Computed values

When NiAg2F5 (Pbam) is calculated with r2SCAN+U, the heat of formation is -1.63 eV atom⁻¹.

We ran DFT-r2SCAN on NaNdS2 (R-3m) and found that its heat of formation is -2.08 eV atom⁻¹.